Simulation summary

crystal & system & functional & remark & result \\
\hline
clean Ru(0001) & reaction Ru(dmbd)(CO)3 → C9H9O3Ru* + H* (by C-H scission; Ru(dmbd)(CO)3 = tricarbonyl(2,3-dimethylbutadiene)ruthenium) at a full inhibitor layer of bis(dimethylamino)dimethylsilane (bound by SiMe2(NMe2)2 → SiC6H17N2* + ½ H2; 1.9 per nm²), 1.57 nm² cell, gas at 10 Pa & transition-state theory on rev-vdW-DF2//r²SCAN+rVV10 & not checked against measurements; an unconfirmed saddle; the inhibitors move aside, over an unknown barrier; with estimated vibrations & Arrhenius parameter E_a for the rate constant from the adsorbed state at 250 °C 1.33 eV; log10 of the first-order rate constant for reaction of the adsorbed species, in s⁻¹, at 250 °C -1.1; log10(k_rev/s⁻¹) at 250 °C 5.3; lg of the reactive collision probability at the surface at 250 °C -16.3 \\
m-ZrO2(-111) hydroxylated with 4.5 bridging OH nm⁻² & reaction Ru(tmm)(CO)3 → Ru(tmm)(CO)2* + CO (Ru(tmm)(CO)3 = tricarbonyl(trimethylenemethane)ruthenium) at a full inhibitor layer of trimethoxy(propyl)silane (bound by Si(nPr)(OMe)3 + H* → SiC5H13O2* + CH4O; 2.3 per nm²), less one molecule per cell,, 1.33 nm² cell, gas at 10 Pa & transition-state theory on HSE06-D3(BJ)//r²SCAN+rVV10 & not checked against measurements; with estimated vibrations & Arrhenius parameter E_a for the rate constant from the adsorbed state at 250 °C 1.93 eV; log10 of the first-order rate constant for reaction of the adsorbed species, in s⁻¹, at 250 °C -5.5; lg of the reactive collision probability at the surface at 250 °C -11.8 \\
clean W(110) & reaction HfCp(NMe2)3 → C11H22HfN3* + H* (by C-H scission; HfCp(NMe2)3 = (cyclopentadienyl)tris(dimethylamido)hafnium) at a full inhibitor layer of isopropanol (bound by iPrOH → C3H7O* + ½ H2; 4.0 per nm²), less one molecule per cell,, 1.48 nm² cell, gas at 10 Pa & transition-state theory on r²SCAN+rVV10 & not checked against measurements; an unconfirmed saddle; with estimated vibrations & Arrhenius parameter E_a for the rate constant from the adsorbed state at 250 °C 0.79 eV; lg(A/s⁻¹) for the forward reaction of the adsorbed reactant, T = 250 °C 8.2; log10 of the first-order rate constant for reaction of the adsorbed species, in s⁻¹, at 250 °C 0.6; lg of the reactive collision probability at the surface at 250 °C -12.3 \\
amorphous Si3N4 with surface densities of 4.3 NH2 and 4.3 NH per nm² & reaction [CHO2]* + Ru(tmm)(CO)3 → [CHO2]Ru(tmm)(CO)2* + CO (Ru(tmm)(CO)3 = tricarbonyl(trimethylenemethane)ruthenium) at a full inhibitor layer of HCOOH (bound by HCOOH + NH2* → CHO2* + NH3; 4.3 per nm²), less one molecule per cell,, 1.16 nm² cell, gas at 10 Pa & transition-state theory on r²SCAN+rVV10 & not checked against measurements; its edge-sharing tetrahedra may be unusually reactive; one patch of a glass that a learned potential made; the slab has a lower form; with estimated vibrations & Arrhenius parameter E_a for the rate constant from the adsorbed state at 250 °C 1.64 eV; lg(A/s⁻¹) for the forward reaction of the adsorbed reactant, T = 250 °C 13.5; log10 of the first-order rate constant for reaction of the adsorbed species, in s⁻¹, at 250 °C -2.4; log10(k_rev/s⁻¹) at 250 °C 7.6; E_a,des of the gaseous product at 250 °C (Arrhenius) 0.13 eV; log10 of the pre-exponential factor for product desorption in s⁻¹ at 250 °C 14.2 \\
OH-terminated amorphous Al2O3 (7.2 OH nm⁻²) & reaction [C2H5O]* + MoO2Cl2 → Cl* + [C2H5O]MoO2Cl at a full inhibitor layer of ethanol (bound by EtOH + OH* → C2H5O* + H2O; 5.4 per nm²), 1.11 nm² cell, gas at 10 Pa & transition-state theory on rev-vdW-DF2//r²SCAN+rVV10 & not checked against measurements; an unconfirmed saddle; one patch of a glass that a learned potential made; the slab has a lower form; with estimated vibrations & Arrhenius parameter E_a for the rate constant from the adsorbed state at 400 °C 0.28 eV; log10 of the first-order rate constant for reaction of the adsorbed species, in s⁻¹, at 400 °C 11.1; log10(k_rev/s⁻¹) at 400 °C 11.0; lg of the reactive collision probability at the surface at 400 °C -2.3 \\
OH-terminated amorphous Ta2O5 (4.7 OH nm⁻²) & reaction C6H6N* + H2O → aniline + OH* at a full inhibitor layer of aniline (bound by aniline + OH* → C6H6N* + H2O; 3.9 per nm²), 1.27 nm² cell, gas at 10 Pa & transition-state theory on r²SCAN+rVV10 & this method missed its lab check on layers' densities and losses; one patch of a glass that a learned potential made; the slab has a lower form & Arrhenius parameter E_a for the rate constant from the adsorbed state at 250 °C 0.50 eV; lg(A/s⁻¹) for the forward reaction of the adsorbed reactant, T = 250 °C 12.3; log10 of the first-order rate constant for reaction of the adsorbed species, in s⁻¹, at 250 °C 7.4; log10(k_rev/s⁻¹) at 250 °C 4.2; E_a,des of the gaseous product at 250 °C (Arrhenius) 1.24 eV; log10 of the pre-exponential factor for product desorption in s⁻¹ at 250 °C 18.2 \\
bare TiN(100) & reaction Ru(EtCp)2 → C14H17Ru* + H* (by C-H scission, on the surface's metal atoms; Ru(EtCp)2 = bis(ethylcyclopentadienyl)ruthenium) at a full inhibitor layer of butylamine (bound by BuNH2 → C4H10N* + ½ H2; 5.6 per nm²), 1.78 nm² cell, gas at 10 Pa & transition-state theory on optB88-vdW//r²SCAN+rVV10 & not checked against measurements; a higher saddle may lie on the way; from a constrained structure, not a true saddle; its electronic state is in doubt; other bonds change too; with estimated vibrations & Arrhenius parameter E_a for the rate constant from the adsorbed state at 250 °C 2.79 eV; log10 of the first-order rate constant for reaction of the adsorbed species, in s⁻¹, at 250 °C -13.4 \\
OH-terminated amorphous HfO2 (6.7 OH nm⁻²) & reaction O-H* + Ru(EtCp)2 → O-Ru(EtCp)* + EtCpH (Ru(EtCp)2 = bis(ethylcyclopentadienyl)ruthenium) at a full inhibitor layer of 3-hexyne (bound by hexyne + H* → C6H11*; 2.5 per nm²), 1.19 nm² cell, gas at 10 Pa & transition-state theory on optB88-vdW//r²SCAN+rVV10 & not checked against measurements; from a constrained structure, not a true saddle; one patch of a glass that a learned potential made; with estimated vibrations & Arrhenius parameter E_a for the rate constant from the adsorbed state at 250 °C 2.53 eV; log10 of the first-order rate constant for reaction of the adsorbed species, in s⁻¹, at 250 °C -11.9; lg of the reactive collision probability at the surface at 250 °C -21.8 \\